formula & space group & theory & remark & energy of mixing from Mg2Sr and Mg2Er in the Fd-3m structure [meV/atom] \\
\hline
Mg4SrEr & I-4m2 & r2SCAN+SOC & doubtful: it includes the strain energy of another functional's geometry & 28.55 \\